With r2SCAN+rVV10, we obtain for trigonal PbCdSeTe [P3m1, #156] a hole mass (harmonic mean over directions) of 0.523 m_e.
Calculations on tetragonal Bi2ScAlO6 [P4/mmm, #123] (external pressure of 4 GPa) with r²SCAN (remark: doubtful) yield a hole mass (harmonic mean over directions) of 1.414 m_e.
With GLLB-SC, we obtain for rhombohedral ordered Cd0.5Zn0.5Te [R3m, #160] (ε_[11-20] = +2%, uniaxial) a hole mass (harmonic mean over directions) of 0.197 m_e.
With r2SCAN+D3(BJ), we obtain for β-Ge3N4 [P63/m] (+2% biaxial strain in the (0001) plane) (remark: doubtful) a hole mass (harmonic mean over directions) of 2.909 m_e.
With GLLB-SC, we obtain for orthorhombic ordered Ti0.5Hf0.5O2 [Cmmm, #65] a hole mass (harmonic mean over directions) of 2.415 m_e.
Calculations on monoclinic ordered Sc0.75In0.25N [C2/m, #12] with GGA-PBE yield a hole mass (harmonic mean over directions) of 0.572 m_e.
Calculations on CsCl-type potassium iodide ((110) plane strained biaxially by +2.4%, remaining dimensions unchanged) with LDA yield a hole mass (harmonic mean over directions) of 0.812 m_e, an energy relative to the unstrained cell of 5.065 meV/atom and a mean in-plane stress, positive in tension of 0.890 GPa.
With r²SCAN, we obtain for CaAl2HfO6 [P4/mmm] (on the lattice of SrAl2HfO6) (remark: doubtful) a hole mass (harmonic mean over directions) of 0.851 m_e.
With GGA-PBEsol, we obtain for Ba2ZnTeO6 [Fm-3m] (+2% biaxial strain in the (001) plane, other dimensions held) (remark: doubtful) a hole mass (harmonic mean over directions) of 1.143 m_e.
Calculations on orthorhombic ordered Zr0.25Ti0.75O2 [C222, #21] (sheared by +3.6% between the [100] and [010] axes) with GFN1-xTB (tight binding) (remark: doubtful: the cells may differ in a second way, such as a distortion that only some of them made, so their differences needn't come from the stated change) yield a hole mass (harmonic mean over directions) of 3.645 m_e, an energy relative to the unstrained cell of -0.063 meV/atom and a shear stress of 0.905 GPa.
With AM05, we obtain for orthorhombic Pb3HfTi2O9 [Cmmm, #65] (remark: doubtful) a hole mass (harmonic mean over directions) of 0.478 m_e.
Calculations on Ca2CdZn2O5 [R3m] with LDA yield a hole mass (harmonic mean over directions) of 0.904 m_e.